First-principles data

Ti on Ga's site in zinc-blende GaAs in F-43m (charge -1, spin 1, about Td symmetry, nucleus: As with 3 Ga at 2.42 to 2.43 Å and 1 Ti at 2.54 Å, 2.54 Å from the atom with the most spin, mean of 4 alike) was studied in HSE06, where its C$_{Q}$(⁷⁵As) equals -124 MHz, its η$_{EFG}$ equals 0.00, its N↑ − N↓ in the atom's Voronoi cell equals 0.014 electrons, its s-orbital spin population in the atom's PAW sphere equals -0.004 electrons, its local p-channel spin population (PAW-sphere projection) equals -0.020 electrons and its d-orbital spin population in the atom's PAW sphere equals 0.007 electrons.